Computed values

[DFT (PBEsol)] interstitial F at the coincidence interface of Si-terminated CoSi2(111) with N-terminated WC-type TaN(0001), one solute atom per 0.86 nm², matched at 7:12 surface cells, rotated by 10.9°, TaN strained by -2.2% and -2.2% (remark: not checked against measurements; an idealized interface, with no sites tried inside the TaN; a lower structure may exist; the clean interface may be only metastable): segregation energy from its most stable form, which pushes one Co off its site into an interstice, in bulk CoSi2 (negative if bound) (most stable site) = -1.67 eV